Computed values

At the r2SCAN meta-GGA level, a dilute P impurity in D88 Si3Ti5 (remark: it replaces Si) shows a dissolution enthalpy under solute-saturated conditions of 0.01 eV and a solute-induced volume change of -2.7 Å³ per solute atom. Measurements on CoSi (P213) find a work function of 4.87 eV (polycrystal). At the r2SCAN meta-GGA level, the (111) surface plane of CsCl-type CoSi (top layer half a layer of Co, then Si) shows a WF of 4.6 eV. According to r2SCAN meta-GGA, a substitutionally disordered alloy of SrxBa1−xGd2O4 (x = 0.25) in No. 62 has an average magnitude of the local Gd spin moment (atomic spheres) of 6.85 μB. According to r2SCAN meta-GGA, the (100) surface plane of AsCu2PSi2Zr2 in No. 99 (top layer ZrCuSiAs, then ZrCuSiP and, on the other side, top layer ZrCuSiP, then ZrCuSiAs) has an average surface energy of the two slab faces of 1.84 J/m2 and a directionally averaged mean tensile surface stress f of 1.2 N/m. According to r2SCAN meta-GGA, the (100) surface plane of Nb4O5 in No. 137 (top layer NbO2, then Nb2O) has a half the trace of the surface stress tensor (tensile positive) of 1.3 N/m. According to r2SCAN meta-GGA, the complex formed by Sb incorporated on the Ge sublattice and an interstitial H atom in rutile GeO2 in No. 136 (remark: at or just beyond a band edge in HSE06) has a (2+/0) CTL above the VBM of 2.85 eV. At the r2SCAN with HSE06 band edges level, O incorporated on the N sublattice in BeCN2 in No. 119 shows a (+/-) CTL above the VBM of 2.21 eV, a (+/-) CTL below the CBM of 2.79 eV, a (-/2-) CTL above the VBM of 4.46 eV, a (-/2-) CTL below the CBM of 0.55 eV, a (2-/3-) CTL above the VBM of 4.95 eV and a (2-/3-) CTL below the CBM of 0.05 eV. At the r2SCAN meta-GGA level, the (011) surface plane of AlCo2Ho6 in No. 71 (top layer Al, then Ho and, on the other side, top layer Ho, then Ho2Co) shows an average surface energy of the two slab faces of 1.25 J/m2 and a directionally averaged mean tensile surface stress f of 1.0 N/m.